Computed values

DFT-r2SCAN run on TaBC2 (space group R-3m) finished: V/N = 11.7 Å³ per atom
DFT-HSE06 run on LiAu3Te2 (space group R-3m) finished: theoretical VBM–CBM gap = 1.87 eV